{"compound": "yttrium monosilicide (YSi)", "space_group": "Cmcm, No. 63", "system": "exactly stoichiometric", "method": "PBEsol + transition-state theory with r2SCAN vibrations", "remark": "the same calculation in r2SCAN missed its lab check on diffusion in compounds; a lower path may exist", "local Arrhenius slope −kB ∂ln D/∂(1/T) at 300 °C for net-transport, non-tracer D of Y along c [eV]": 4.42, "log10 D_Y (cm²/s) at 100 °C, ∥ c, net transport, not tracer": -60.4, "log10 D_Y (cm²/s) at 300 °C, ∥ c, net transport, not tracer": -39.6, "log10 D_Y (cm²/s) at 400 °C, ∥ c, net transport, not tracer": -33.8}